Calculations on tetragonal FeNiZn2 (space group P4/mmm, #123) with PET-OMat-S (machine-learned potential) yield a formation energy per atom of -0.1 eV per atom.
With r2SCAN, we obtain for a (110) slab of tetragonal Rh3PtAl4 (space group P4/mmm, #123) (6.2 Å film) a surface energy σ of 1.9 J/m2.
With PBEsol, we obtain for a Cu-for-Co substitution (Cu_Co) (next to 4 Al, 4 Co and 4 Ta) in tetragonal Ta2Co3Al3 (space group P-4m2, #115) (1 in 12) (remark: doubtful) an a-axis length of 3.758 Å, a c lattice constant of 7.671 Å, an average distance from the impurity site to the 12 nearest atoms of 2.680 Å and a per-atom volume change ΔV/V_0 of 0.713 %.
Calculations on a neutral S vacancy in Y2TeS (space group P63/mmc) (32-atom cell, from the pure elements) with r2SCAN+SOC (remark: doubtful: it includes the strain energy of another functional's geometry) yield a defect formation enthalpy ΔH_f of 5.2 eV.
With r2SCAN+rVV10, we obtain for V substituting for Ge in GeSb2Te4 (space group R3m) (1 in 4) a total spin moment m_s of the cell of 3 Bohr magnetons and a maximum site-projected spin moment of 2.680 Bohr magnetons.
Calculations on a (001) slab of orthorhombic YAlO3 (space group Pnma, #62) (7.7 Å film) with HSE06 yield a computed E_g of 5.0 eV.
With r2SCAN, we obtain for a 2D sheet of tetragonal Ni5SiSe2 (space group I4/mmm, #139) (1 layer) (remark: doubtful: it includes the strain energy of another functional's geometry) a formation energy per atom of -0.4 eV per atom.
Calculations on Al substituting for Mo (site 2 of 2) in WMoS4 (space group R3m) (16.7% Al) with rVV10 yield a computed highest occupied to lowest unoccupied eigenvalue gap of 0.000 eV.
With TM, we obtain for neutral Al on the Ag site (Al_Ag) in rhombohedral Mg3Ag2Al7 (space group R-3m, #166) (48-atom cell) a density of states N(E) averaged over approximately E_F ± 0.4 eV of 0.353 states/eV per atom.
With BLYP, we obtain for an Ag-for-Pd substitution (Ag_Pd) in rhombohedral Pd3AuSn2Sb6 (space group R-3, #148) (1 in 6) a density of states N(E) averaged over approximately E_F ± 0.4 eV of 0.458 states/eV per atom.
Calculations on a (100) slab of orthorhombic Ni2GaGe2 (space group Pmmn, #59) (8.0 Å film) with HSE06 (remark: doubtful) yield a vacuum work function of 4.6 eV.
Calculations on a neutral vacant S site (Va_S) (next to 3 Bi and 3 Pb) in trigonal Pb2Bi2S3Po2 (space group P-3m1, #164) (36-atom cell) with DSH (remark: doubtful) yield a computed largest spacing between adjacent energy levels near the Fermi level of 0.254 eV.
With LDA, we obtain for the (001) surface of CuPtSb (space group Cmce) (9.7 Å film) a computed E_g of 0.0 eV.
With r2SCAN+rVV10, we obtain for a neutral O interstitial in La2RhNi3Si4 (space group P-4m2) (30-atom cell) a density of states N(E) averaged over approximately E_F ± 0.4 eV of 0.496 states/eV per atom.
With r2SCAN, we obtain for a neutral Se-on-Mo antisite (site 1 of 3) in Mo3SnS6Se2 (space group P3m1) (36-atom cell) a density of states N(E) averaged over approximately E_F ± 0.4 eV of 0.112 states/eV per atom.
Calculations on a Fe-for-Co substitution (Fe_Co) (site 3 of 4) in trigonal Ta3NbCo8 (space group P3m1, #156) (1 in 24) with r2SCAN yield a density of states N(E) averaged over approximately E_F ± 0.4 eV of 1.194 states/eV per atom, an electron spin polarization in an energy window around E_F of -14.13 % and a maximum site-projected spin moment of 2.684 Bohr magnetons.